First-principles data

PBEsol+DMFT gives TiPtSi [F-43m] (at 6 GPa) a largest lasting moment of a d shell in the paramagnet of 0.000 μB and a largest instantaneous moment of a d shell of 1.575 μB.
PBEsol+DMFT predicts that LaCo2In2B [P4/mmm] has a largest lasting moment of a d shell in the paramagnet of 0.418 μB, a largest instantaneous moment of a d shell of 1.459 μB and a mass enhancement of the quasiparticles of 1.605.